{"formula": "rubidium strontium tantalum oxide (RbSr2TaO5)", "sg": "Immm, No. 71", "xc": "PET-OMat-S (machine-learned potential)", "remark": "without LO-TO splitting", "highest-frequency Γ mode without LO–TO splitting [cm-1]": 675}
{"formula": "Cs2BaCd2Se4", "sg": "C2/m", "case": "+2.4% uniaxial strain along [100]", "xc": "r2SCAN", "maximum distance from Ba to its first-shell neighbors [Å]": 3.896, "strain averaged over the two transverse directions [%]": -0.385}
{"formula": "Ag-Au-Cu compound Ag5AuCu2", "sg": "I4/mmm, No. 139", "xc": "HSE06", "remark": "doubtful: it includes the strain energy of another functional's geometry", "formation energy from the elements [eV atom⁻¹]": 0.03}
{"formula": "magnesium scandium nitride (MgSc2N)", "sg": "P63/mmc, No. 194", "xc": "TASK", "electronic DOS in a window of about ±0.2 eV centered on the Fermi energy [states/eV per atom]": 0.827}
{"formula": "Ga5P4Sb", "sg": "I-4m2", "case": "on the lattice of Ga5As4Sb", "xc": "HSE06", "theoretical band-gap energy [eV]": 0.96}
{"formula": "Cs2SrSn2Se2S2", "sg": "C2/m, No. 12", "xc": "mTASK", "theoretical band-gap energy [eV]": 2.23}
{"formula": "Yb-Ni-Cd compound YbNi4Cd", "sg": "F-43m, No. 216", "case": "(111) in-plane biaxial strain of -1%", "xc": "PBEsol", "electronic DOS in a window of about ±0.2 eV centered on the Fermi energy [states/eV per atom]": 2.766, "E_strained − E_unstrained [meV per atom]": 2.403, "mean in-plane stress (negative in compression) [GPa]": -2.942}
{"formula": "calcium gold platinum germanide (CaAuPtGe2)", "sg": "I-4m2, No. 119", "xc": "PET-OMAD-S (machine-learned potential)", "remark": "without LO-TO splitting", "highest-frequency Γ mode without LO–TO splitting [cm-1]": 254}
{"formula": "gallium arsenide (GaAs)", "sg": "P4/nmm, No. 129", "xc": "rVV10", "density [g cm⁻³]": 5.395, "average distance from each atom to its closest neighbor [Å]": 2.639, "unit-cell parameter a [Å]": 4.252, "c-axis length [Å]": 4.924, "avg. NN distance at the Ga site (4 neighbors) [Å]": 2.639, "expt.": "GaAs (F-43m): density 5.31 g/cm³ (crystalline)"}
{"formula": "epsilon-FeSi-type NiSi", "xc": "optB88-vdW", "electronic DOS in a window of about ±0.2 eV centered on the Fermi energy [states/eV per atom]": 0.362}
{"formula": "Ta-Mo-Ga compound TaMo2Ga", "sg": "P4/mmm, No. 123", "xc": "r²SCAN+rVV10", "electronic DOS in a window of about ±0.2 eV centered on the Fermi energy [states/eV per atom]": 0.665, "mean magnitude of the group velocity on the Fermi surface [10⁵ m/s]": 3.755}
{"formula": "B6N2P2SbAs", "sg": "P1, No. 1", "xc": "PBEsol", "remark": "without LO-TO splitting", "highest-frequency Γ mode without LO–TO splitting [cm-1]": 1311}
{"formula": "HfTiBS", "sg": "R3m, No. 160", "xc": "HSE06", "theoretical band-gap energy [eV]": 0.00}
{"formula": "Mn-Ru-Ni-Al compound MnRuNiAl", "sg": "F-43m, No. 216", "xc": "r2SCAN", "unit-cell parameter a [Å]": 5.875, "density [g cm⁻³]": 7.916, "average distance from each atom to its closest neighbor [Å]": 2.544, "shortest Mn nearest-neighbour distance [Å]": 2.544, "maximum distance from Mn to its first-shell neighbors [Å]": 2.544}
{"formula": "BF2", "sg": "P21/c, No. 14", "case": "P = 4 GPa", "xc": "rVV10", "remark": "without LO-TO splitting", "highest-frequency Γ mode without LO–TO splitting [cm-1]": 1388}
{"formula": "calcium gold silicide (CaAuSi)", "sg": "P4/nmm, No. 129", "xc": "PBEsol", "electron-phonon resistivity at 300 K [μΩ-cm]": 47.1}
{"formula": "MgZr2Ti", "sg": "P4/mmm", "xc": "MACE-MPA-0 (machine-learned potential)", "remark": "without LO-TO splitting", "highest-frequency Γ mode without LO–TO splitting [cm-1]": 223}
{"formula": "CsHS", "sg": "R3m", "xc": "HSE06", "unit-cell parameter a [Å]": 5.499, "c-axis length [Å]": 11.01, "density [g cm⁻³]": 2.867, "average distance from each atom to its closest neighbor [Å]": 1.966}
{"formula": "Zr-Zn-Bi compound ZrZnBi", "sg": "I4/mmm, No. 139", "xc": "r2SCAN", "density [g cm⁻³]": 8.883, "average distance from each atom to its closest neighbor [Å]": 2.911, "unit-cell parameter a [Å]": 4.376, "c-axis length [Å]": 14.28, "avg. NN distance at the Zr site (12 neighbors) [Å]": 3.066}
{"formula": "Nb-Au compound NbAu4", "sg": "Fmmm, No. 69", "xc": "r2SCAN", "density [g cm⁻³]": 16.70, "average distance from each atom to its closest neighbor [Å]": 2.890, "Nb–neighbour distance averaged over the 12 closest atoms [Å]": 2.887}
{"formula": "YNi4Ge", "sg": "Cmmm", "xc": "HSE06", "electronic DOS in a window of about ±0.2 eV centered on the Fermi energy [states/eV per atom]": 0.425, "Hill shear modulus [GPa]": 67.31, "Hill Young's modulus EH [GPa]": 176.2, "VRH Poisson's ratio": 0.309, "polycrystalline longitudinal sound velocity [km/s]": 5.530, "aggregate shear-wave velocity VS [km/s]": 2.906}
{"formula": "BaZn3Ga", "sg": "I4mm", "xc": "PBEsol", "formation energy from the elements [eV atom⁻¹]": -0.26}
{"formula": "In2Ga2PAs3", "sg": "P3m1", "case": "+2.4% uniaxial strain along [0001]", "xc": "r2SCAN", "E_strained − E_unstrained [meV per atom]": 5.796, "axial stress under uniaxial loading (tensile positive) [GPa]": 3.044}
{"formula": "MgHgGe2P4", "sg": "I-4, No. 82", "xc": "r2SCAN", "volume per atom [A^3/atom]": 22.2}
{"formula": "Pd-Au-In compound Pd2AuIn", "sg": "P4/mmm, No. 123", "xc": "HISS", "softest optical mode frequency at q = 0 (negative if unstable) [cm-1]": 99.44}
{"formula": "LuScTa2O8", "sg": "C2", "xc": "MACE-MPA-0 (machine-learned potential)", "formation energy from the elements [eV atom⁻¹]": -3.38}
{"formula": "zirconium tantalum nitride (Zr3TaN)", "sg": "Pm-3m, No. 221", "xc": "r2SCAN", "VRH Poisson's ratio": 0.272, "polycrystalline longitudinal sound velocity [km/s]": 5.702, "aggregate shear-wave velocity VS [km/s]": 3.191, "Debye temperature from elastic constants [K]": 402.3}
{"formula": "Ta-Ru-Al compound TaRuAl", "sg": "P-62m, No. 189", "xc": "r2SCAN", "remark": "doubtful", "electron-phonon resistivity at 300 K [μΩ-cm]": 121.4}
{"formula": "Al3N2P", "sg": "Imm2, No. 44", "case": "(001) in-plane biaxial strain of -0.8%", "xc": "PET-OMat-S (machine-learned potential)", "volume per atom [A^3/atom]": 13.2}
{"formula": "MnCdCl2", "sg": "C2/m", "xc": "HISS", "net magnetic moment μ [μB per atom]": 0.00}
{"formula": "ordered In0.75Al0.25As", "sg": "P-43m, No. 215", "xc": "PBEsol", "softest optical mode frequency at q = 0 (negative if unstable) [cm-1]": 47.66, "average κL at 300 K [W m⁻¹ K⁻¹]": 15.24, "average lattice thermal conductivity of the isotopically pure crystal at 300 K [W m⁻¹ K⁻¹]": 15.26}
{"formula": "Pt3SSe5", "sg": "P3m1, No. 156", "xc": "HSE06+D3(BJ)", "remark": "doubtful: it relaxed to a cell whose proportions differ from the given one's by over 8%", "volume per atom [A^3/atom]": 18.7}